Simulation summary

r²SCAN+rVV10 gives Tl3YSc2Se6 [C2/m] a minimum scandium–selenium bond distance d_min of 2.73 Å, a minimum yttrium–selenium bond distance d_min of 2.84 Å and a minimum thallium–selenium bond distance d_min of 3.22 Å.

r2SCAN gives CoNiSn6 [C2/m] a width of the hyperbolic frequency range of 0.00 eV and a mean ε2 over 800–2500 nm (interband only, no Drude term) of 69.

r2SCAN gives Ti4AuSbN2 [P-6m2] an unscreened intraband plasma energy of 3.85 eV, a smallest eigenvalue of the unscreened plasma frequency tensor of 2.15 eV, a lowest plasmon energy of 15.14 eV, a plasmonic quality factor −ε_1/ε_2 at 633 nm of 0.02, a total solar absorptance of an opaque surface of 39 % and a luminous transmittance of a 10 nm thick film of 20 %.

r2SCAN gives perovskite-type LaRh3B an elastic stiffness constant C11 of 303 GPa, an elastic stiffness constant C12 of 113 GPa and an elastic stiffness constant C44 of 55.9 GPa.

r2SCAN predicts that EuB2S4 [P2_1/c] has an elastic stiffness constant C44 of 28.6 GPa, an elastic stiffness constant C55 of 28.4 GPa, an elastic stiffness constant C66 of 29.4 GPa, an elastic stiffness constant C15 of -4.4 GPa, an elastic stiffness constant C25 of -2.0 GPa and an elastic stiffness constant C35 of -20.1 GPa.

r2SCAN predicts that Yb2RhRuO6 [C2/m] has a plasma frequency of 0.72 eV, a √⟨v_F²⟩ of 0.47 ×10⁵ m/s, a ρ·λ of 57.8 ×10⁻¹⁶ Ω m², a minimum plasma energy ħω_p of 0.37 eV, a maximum plasma energy ħω_p of 0.85 eV and a ρ_0λ along the best axis of 43.8 ×10⁻¹⁶ Ω m².

r2SCAN gives Sc2PdZn6 [C2/m] a PDOS(E_F) of scandium 3d orbitals per eV per atom of Sc of 1.04, a PDOS(E_F) of palladium 4d orbitals per eV per atom of Pd of 0.17 and a PDOS(E_F) of zinc 3d orbitals per eV per atom of Zn of 0.009.

r2SCAN gives RbGdO2 [R-3m] a V_zz at the Rb nucleus of -11.6 ×10²¹ V/m², an EFG asymmetry (Rb) of 0.00, a magnitude of the Rb quadrupole coupling constant of 37.5 MHz, a frequency of the uppermost Rb NQR line of 18.8 MHz, a V_zz at the Gd nucleus of 18.9 ×10²¹ V/m² and an EFG asymmetry (Gd) of 0.00.